Computed values

crystal, symmetry, theory, intensity reflection coefficient at 450 nm [%], intensity reflection coefficient at 550 nm [%], intensity reflection coefficient at 633 nm [%], intensity reflection coefficient at 650 nm [%]
Sc5Ru4Au, P4/mmm, r²SCAN, 42, 43, 41, 42